DFT (r2SCAN) predicts that Ca4ZnAg [No. 97] (remark: doubtful: the cell and its end members may not have kept one structure) has an enthalpy of mixing ΔH_mix from the I4/mcm end members Ca2Ag and Ca2Zn of 2.92 meV atom⁻¹.